- orthorhombic ZrHfH2 (Pmm2): PET-OMat-S (machine-learned potential) bulk modulus K 117 GPa
- CsCl-type CsBr (Pm-3m): PBE+D3(BJ) bulk modulus K 15 GPa; vs measured: bulk modulus = 15.9 GPa (CsCl structure, 298 K, adiabatic)
- Cs2FeAsI (Ima2): PET-OMat-S (machine-learned potential) (remark: doubtful: it relaxed to a cell whose proportions differ from the given one's by over 8%) bulk modulus K 8 GPa
- orthorhombic In2AlSbAs2 (Imm2): PET-OMat-S (machine-learned potential) bulk modulus K 49 GPa
- monoclinic Fe6Co (C2/m): EAM (force field) bulk modulus K 175 GPa
- hexagonal Co5Ru3 (P-6m2): PET-OMat-S (machine-learned potential) bulk modulus K 217 GPa
- β-Y2Si2O7 (C2/m): GGA-PBE bulk modulus K 138 GPa; vs measured: Y2Si2O7 (γ, P21/c): bulk modulus = 112 GPa (ceramic)
- rhombohedral BiSb3SeTe5 (R3m): PET-MAD-S 1.6+D3(BJ) (machine-learned potential) bulk modulus K 32 GPa
- cubic YPb3 (Pm-3m): GGA-PBEsol bulk modulus K 57 GPa
- monoclinic Ti7NbN8 (C2/m): PET-OMAD-S (machine-learned potential) bulk modulus K 277 GPa
- L12 YIn3: r²SCAN bulk modulus K 60 GPa
- trigonal PbSi5C6 (P3m1): PET-MAD-S 1.6 (machine-learned potential) bulk modulus K 184 GPa
- orthorhombic RuNbO4 (Cmmm): SevenNet-l3i5 (machine-learned potential) bulk modulus K 239 GPa
- trigonal Zr2VCN2 (P-3m1): PET-OMat-S (machine-learned potential) bulk modulus K 225 GPa
- monoclinic ZrV2N3 (C2/m): MACE-MPA-0 (machine-learned potential) bulk modulus K 206 GPa
- monoclinic RuCo3Ge2Si2 (Cm): MACE-MPA-0 (machine-learned potential) bulk modulus K 179 GPa
- rhombohedral InGaS2 (R3m): SevenNet-0+D3(BJ) (machine-learned potential) bulk modulus K 36 GPa
- KBaI3 (Pnma): PET-OMat-S+D3(BJ) (machine-learned potential) bulk modulus K 11 GPa
- trigonal HfNb2CN2 (P-3m1): MACE-MPA-0 (machine-learned potential) bulk modulus K 268 GPa
- tetragonal cadmium tin nitride (CdSnN2) (P-4m2): PET-OMat-S (machine-learned potential) bulk modulus K 117 GPa
- trigonal Sc2AlN3 (P-3m1), using the Sc2GaN3 cell parameters: PET-OMat-S (machine-learned potential) bulk modulus K 173 GPa
- tetragonal HfSnTe4 (I-4): MACE-MPA-0 (machine-learned potential) bulk modulus K 10 GPa
- rhombohedral TiBiSc2O6 (R3): CHGNet 0.3.0 (machine-learned potential) bulk modulus K 125 GPa
- rhombohedral NaLiTa2O6 (R3): GGA-PBE bulk modulus K 107 GPa